Computed values

compound & case & method & remark & log10 of the reactive sticking probability at 300 °C, assuming no blocking by the layer \\
\hline
bond cleavage in CH₃CH₂I* yielding CH₂CH₂I* and H* on the (111) facet of Ir after preadsorption of 1.9 C5H4Et per nm² & 1.61 nm² cell & harmonic transition-state theory on r²SCAN+rVV10//rev-vdW-DF2 & the same calculation in rev-vdW-DF2 missed its lab check on clean surfaces' barriers; any barrier to entering the layer is left out; further bonds break past the saddle & 0.0 \\
reaction MoCp2Cl2* → MoCp2Cl* + Cl* on Mo(110) precovered with 11.4 H per nm² & 1.75 nm² cell & harmonic transition-state theory on r²SCAN+rVV10//rev-vdW-DF2 & the same calculation in rev-vdW-DF2 missed its lab check on clean surfaces' barriers; any barrier to entering the layer is left out; may be too fast, as any rise to the separated fragments isn't counted & 0.0 \\
reaction Rh(cod)(Cp)* → Rh(Cp)* + cod* on Rh(111) precovered with 10.2 H per nm² & 1.57 nm² cell, cod: 1,5-cyclooctadiene & harmonic transition-state theory on RPBE//rev-vdW-DF2 & any barrier to entering the layer is left out; DFT didn't follow the whole path; may be too fast, as any rise to the separated fragments isn't counted & -24.5 \\
elementary step CH₃CH₂I* → CH₂CH₂I* + H* on the Ru(0001) surface precovered by 1.9 chd nm⁻² & 1.59 nm² cell, chd: 1,3-cyclohexadiene & harmonic transition-state theory on optB88-vdW//rev-vdW-DF2 & the same calculation in rev-vdW-DF2 missed its lab check on clean surfaces' barriers; any barrier to entering the layer is left out; only an estimate, as no saddle converged; may be too fast, as any rise to the separated fragments isn't counted; a reactant or product has no intact minimum; further bonds break past the saddle & -1.4 \\